Simulation summary

compound & case & method & remark & ¹⁷O quadrupolar coupling constant C_Q [MHz] \\
\hline
low-density amorphous structure of InGaZnO4 at 5.53 grams per cubic centimetre & O atom (bonded to 1 In, 1 Ga and 1 Zn; to 1 In, 1 Ga and 2 Zn without the defect; 2.73 Å from the defect) at an O vacancy (charge +2; the missing O was bonded to 2 In and 1 Ga; nearest metals In at 2.4 Å, In at 2.5 Å, Ga at 2.9 Å, Ga at 3.0 Å and Zn at 3.1 Å) & HSE06 on r²SCAN geometries & such values missed their lab check; a learned potential made the glass & 4.99 \\